Compound, Space group, Method, Electron effective mass [m_e]
rhombohedral Zn3ScGaO6, "R3m, #160", r2SCAN, 0.34
monoclinic Cs2NpI4Cl2, "C2/m, #12", r2SCAN+rVV10, 20.00
orthorhombic YScS3, "Pnma, #62", r2SCAN, 0.47
triclinic Gd2Ge2O7, "P1, #1", r2SCAN, 0.67
orthorhombic BaLa2H8, "Immm, #71", r2SCAN, 1.40
tetragonal Li10Zn4O9, "P42/nmc, #137", r2SCAN, 0.55
cubic Tl6MnTaS8, "P-43m, #215", r2SCAN+rVV10, 0.57
monoclinic K3InSe3, "C2/m, #12", r2SCAN+rVV10, 0.31
Rb2CaThSe4, P2/m, r2SCAN+rVV10, 0.79
LiCd2CrF8, Cmmm, r2SCAN+U, 1.80
Ag2ThF6, Immm, r2SCAN, 0.58
monoclinic Fr6Co2O5, "Cm, #8", r2SCAN+U+rVV10, 0.34